## ScSbSe2Te [R3m, no. 160]
PBE+D3(BJ) results
lattice parameter a: 3.984 Å
c-axis lattice parameter: 28.62 Å
D_calc: 5.728 g/cm³
mean nearest-neighbour (NN) spacing: 2.791 Å
average layer-to-layer distance: 9.541 Å

## Fe2CoNi(010) [Cm, no. 8], 3.8 Å film
DFT (LDA) results
magnetic moment per atom: 2.03 μB/atom

## HfSnSe2Te2 [Pm, no. 6], two-dimensional crystal, 1 layer
DFT (r2SCAN) results
remark: doubtful
work function φ: 5.53 eV

## PtCuSn2 [P-3m1, no. 164]
DFT-PBE results
average DOS within approximately ±0.2 eV of the Fermi level: 0.349 states/eV per atom
average vF: 9.325 10⁵ m/s

## ordered Ga0.75Al0.25As0.25Sb0.75 [R3m, no. 160], neutral Sb on the As site, 32-atom cell
rev-vdW-DF2 results
theoretical energy separation between the highest filled and lowest empty states: 0.190 eV

## ScZnInO4 [R3m, no. 160]
DFT-PBEsol results
orientationally averaged effective hole mass (harmonic average): 1.901 m_0
Hill-averaged shear modulus GH: 53.65 GPa
E_VRH: 144.4 GPa
second-order elastic constant C11: 249.3 GPa
second-order elastic constant C12: 155.4 GPa

## AuCuSn2 [P-3m1, no. 164]
DFT-PBEsol results
average volume per atom: 20.3 Å^3/atom

## HfSnS4 [C2/m, no. 12], two-dimensional crystal, 2 layers
PBE+D3(BJ) results
energy of cleavage: 0.35 J/m^2

## Mg3STe2(11-20) [P3m1, no. 156], 8.7 Å film
HSE06@PBE results
theoretical Eg (direct): 3.236 eV

## IrSnO4(100) [Cmmm, no. 65], 10.0 Å film
DFT-PBE results
mean nearest-neighbour (NN) spacing: 1.999 Å
separation of the film's two opposite outermost atomic planes: 9.283 Å
shortest interatomic distance d_min: 1.971 Å

## Ta2W2CN3 [Fmm2, no. 42]
DFT-PBEsol results
average DOS within approximately ±0.4 eV of the Fermi level: 0.230 states/eV per atom
ΔH_mix relative to TaWN2 (Pmm2) and TaWC2 (Pmm2): -148.2 meV atom⁻¹

## CoFe(010) [P21/m, no. 11], 8.0 Å film
DFT-PBE results
mean nearest-neighbour (NN) spacing: 2.398 Å
separation of the film's two opposite outermost atomic planes: 6.020 Å
shortest interatomic distance d_min: 2.373 Å

## L12 Ti3Al
DFT-PBE results
D_calc: 4.276 g/cm³
mean nearest-neighbour (NN) spacing: 2.861 Å
lattice parameter a: 4.046 Å
avg. distance from Al to its 12 NNs: 2.861 Å
avg. distance from Ti to its 12 NNs: 2.861 Å
lab value: Ti3Al (P63/mmc): density = 4.2 g/cm³

## SnSSe [P3m1, no. 156], two-dimensional crystal, 2 layers
DFT (LDA) results
electron affinity: 5.67 eV

## α-NaAlO2 [R-3m, no. 166], neutral Al-site vacancy, 52-atom cell
DFT (r2SCAN) results
theoretical largest spacing between adjacent energy levels near the Fermi level: 4.872 eV
theoretical energy separation between the highest filled and lowest empty states: 0.200 eV

## ReFe3, (0001) thin film, about 10 Å thick ({0001} on the underlying hexagonal axes), with Ir for the outermost Fe
DFT-PBEsol results
remark: doubtful
mean nearest-neighbour (NN) spacing: 2.463 Å
thickness excluding van der Waals radii: 8.319 Å
shortest interatomic distance between a substituted site and the remainder of the film: 2.525 Å

## Mo, (110) thin film, about 9 Å thick, with W for the outermost Mo
DFT-PBEsol results
work function φ: 4.96 eV

## Ni12Ge2AlSi [I4/mmm, no. 139]
DFT-PBE results
magnetic moment per atom: 0.03 μB/atom

## Li4H3ZnN3 [Imm2, no. 44], Ga-for-Zn substitution, 1 in 4
DFT-PBE results
theoretical largest spacing between adjacent energy levels near the Fermi level: 1.744 eV
theoretical energy separation between the highest filled and lowest empty states: 0.000 eV

## rutile TiO2(001) [P42/mnm, no. 136], 8.8 Å film
DFT-PBEsol results
γ_surf: 1.23 J/m^2
lab value: TiO2 (rutile, P42/mnm): mean surface energy = 2.2 J/m² (anhydrous surface)

## ordered CdTe0.375S0.125Se0.5 [R3m, no. 160]
DFT-PBEsol results
D_calc: 5.651 g/cm³
mean nearest-neighbour (NN) spacing: 2.640 Å
lattice parameter a: 8.784 Å
c-axis lattice parameter: 21.50 Å
avg. distance from S to its 4 NNs: 2.572 Å
avg. distance from Te to its 4 NNs: 2.773 Å

## rock salt RbH(110), 4.2 Å film
DFT-PBE results
remark: doubtful: it includes the strain energy of another functional's geometry
γ_surf: 0.22 J/m^2

## Bi2Te2Se [R-3m, no. 166], two-dimensional crystal, 3 layers
SevenNet-l3i5+D3(BJ) (machine-learned potential) results
energy of cleavage: 0.41 J/m^2

## ordered W0.5Mo0.5N [Pmc21, no. 26]
DFT (r2SCAN) results
average DOS within approximately ±0.4 eV of the Fermi level: 0.365 states/eV per atom